First-principles data

gas-phase reaction PH2(OtBu) → PH2(OH) + Me2C=CH2
functional: r2SCAN-D4//PBE0-D3(BJ)
remark: not checked against measurements
single-step enthalpy barrier at 298 K: 188.6 kJ/mol

short-circuited Mo(110)/Hf₀.₅Zr₀.₅O₂(001)/Mo(110) capacitor with a polar Pca2_1 film, 4 cation planes thick, ordered alloy, bcc Mo strained to fit the film, abrupt single-domain model, polarization counted from cubic fluorite, at the interface that the polarization points away from
functional: r2SCAN+rVV10
remark: not checked against measurements
number of contacts per unit area between film Hf and electrode Mo atoms: 12.6 per nm²
shortest Hf(film)–Mo(electrode) distance: 2.92 Å
mean contact distance d(Hf_film–Mo_electrode): 3.40 Å